Q: What does r2SCAN give for Ra2Ba3Ge3 [Fmmm, #69]?
A: The calculated band gap is 0.00 eV.

Task: estimate the GW (G0W0 from r²SCAN) result for K5Au2AsO4 [P-42m, #111] (start: r²SCAN).
Answer: calculated band gap 2.60 eV